DFT results

formula  case  method  remark  QCC C_Q for Zn-67 [MHz]  quadrupolar asymmetry
melt-quenched amorphous InGaZnO4 (quench rate 270 K/ps)  Zn atom (bonded to 4 O; 3.89 Å from the defect) at an O vacancy holding one H (charge -1; as H on metal; the missing O was bonded to 2 In, 1 Ga and 1 Zn; nearest metals Ga at 1.8 Å, Zn at 1.9 Å, In at 2.3 Å, In at 3.5 Å and In at 3.6 Å)  r2SCAN meta-GGA  such values missed their lab check; a learned potential made the glass; metals trap two of the electrons, and in HSE06 such forms are almost never as stable as charge +1; includes a lasting rearrangement of the glass  20.4  0.31